Simulation summary

## Cu2VTeS3 in Cm, +1.5% biaxial strain in the (001) plane
LDA results
DOS near EF (about ±0.2 eV): 0.538 states/eV per atom